rock salt MgO, vacancy–Sc defect pair (V_O–Sc_Mg), charge 0, spin 1/2, about C2v symmetry, nucleus: Mg with 5 O at 2.07 to 2.13 Å, 2.94 Å from the atom with the most spin, mean of 2 alike
functional: r²SCAN on HSE06 geometries
magnesium-25 quadrupole coupling constant eQV_zz/h: -0.82 MHz
spin density integrated over the atom's Voronoi cell: 0.008 electrons